PBEsol+DMFT run on Ni4Zn5 (#139) finished: largest paramagnetic-state d-shell local moment at long times = 0.065 μB, maximum equal-time d-shell moment = 0.918 μB, quasi-particle mass in units of the bare band mass = 1.323
PBEsol+DMFT run on CrCu3 (#59), +2% biaxial strain in the (001) plane finished: largest paramagnetic-state d-shell local moment at long times = 4.011 μB, maximum equal-time d-shell moment = 4.143 μB